Simulation summary

According to PBEsol, Zr2MoB6 in P6/mmm, hexagonal has a lattice constant a of 5.368 Å, a lattice constant c of 3.445 Å, a density of 6.631 g/cm³ and a mean distance to the nearest neighbour of 2.005 Å. At the PBEsol level, MnCo in P4/mmm, tetragonal shows a lattice constant a of 2.414 Å, a lattice constant c of 3.471 Å, a density of 9.345 g/cm³, a mean distance to the nearest neighbour of 2.414 Å and a mean distance from Mn to its 12 nearest neighbours of 2.428 Å.